- Ag₅Sn (R32, No. 155), biaxial ε∥ = +3.6%, (101̄0) plane: hybrid DFT (HSE06) lowest optical-branch frequency at the BZ center (negative for an imaginary mode) 41.63 1/cm